When hydrogen substituting for antimony in GaSb (charge state -2, H relaxed off-center, resembling an interstitial–vacancy pair) is calculated with DFT-HSE06 (remark: from a small supercell, whose images affect the defect strongly), the minimum hydrogen–gallium separation within the combined coordination environment of H and its starting site is 1.69 Å, the distance r(H–Ga) to the 2nd nearest of the Ga atoms adjacent to H or to its site before relaxation is 1.73 Å, the length of each of the 2 shortest H–Sb contacts, counting neighbors of H and of its unrelaxed position is 3.35 Å and the interatomic distance between H and the 3rd through 4th nearest of the gallium atoms neighboring it or its unrelaxed position is 3.45 Å.
We ran DFT-r2SCAN on hydrogen substituting for phosphorus in GaP (relaxed off-site H configuration, +2 charge state) and found that its minimum hydrogen–gallium separation within the combined coordination environment of H and its starting site is 1.64 Å and its interatomic distance from H to each of its 2nd to 4th nearest Ga among the neighbours of H and of its original site is 3.07 Å.